A neutral Al vacancy (V_Al) (site 2 of 3) in YGaAl6N8 in P-42m (32-atom cell, from the pure elements) was studied in OFR2 (remark: doubtful: it includes the strain energy of another functional's geometry), where its defect formation enthalpy ΔH_f equals 8.11 eV.

Within GGA-PBEsol, a neutral Ni vacancy (6-fold site) in HfNiAl in P-62m (27-atom cell, from the pure elements) is found to have a defect formation enthalpy ΔH_f of 1.67 eV.